DFT results

Calculations on Mg₃CdZn₂O₆ (P3m1, #156) with DFT (LDA) yield a K0 of 136 GPa.
Calculations on Ti₂SiSn (Pmn2₁, #31) with PET-MAD-S 1.6 (machine-learned potential) yield a K0 of 110 GPa.
Calculations on ScCoSn (Fmmm) with PET-OMat-S (machine-learned potential) yield a K0 of 95 GPa.
With PET-OMat-S (machine-learned potential), we obtain for TaVTe4Se4 (P2) a K0 of 41 GPa.
With MACE-MPA-0 (machine-learned potential), we obtain for CsRbH₂ (R3̄m, #166) a K0 of 15 GPa.
With PET-OMat-S+D3(BJ) (machine-learned potential), we obtain for Sc₆AlInN₈ (Pm, #6) a K0 of 205 GPa.
Calculations on Ta₂MoN₃ (R32, #155) with MACE-MPA-0 (machine-learned potential) yield a K0 of 390 GPa.
With rev-vdW-DF2, we obtain for Mg₂AlIn (P2/m, #10) a K0 of 42 GPa.